DFT results

r2SCAN+rVV10//rev-vdW-DF2 gives the reaction Ru(dmpd)2* + O* → Ru(CH3C(CH)CHC(CH2)CH3)(dmpd)* + OH* on Ru(0001) (dmpd: 2,4-dimethylpentadienyl) (remark: this method puts whole depositions too far uphill) a ΔE_r (each adsorbed species calculated separately) of -2.84 eV.
r2SCAN+rVV10//rev-vdW-DF2 predicts that the surface reaction CHCCH_ads → CHC_ads + CH_ads over Mo(110) (remark: not checked against measurements) has a ΔE_r (each adsorbed species calculated separately) of -0.92 eV.